SrS2O (Aea2) by LDA (remark: doubtful: it includes the strain energy of another functional's geometry) => ΔH_mix relative to SrS3 (Aea2) and SrO3 (Aea2) 95.02 meV atom⁻¹
SrSO2 (Aea2, orthorhombic) by LDA (remark: doubtful: it includes the strain energy of another functional's geometry) => ΔH_mix relative to SrS3 (Aea2) and SrO3 (Aea2) -636.3 meV atom⁻¹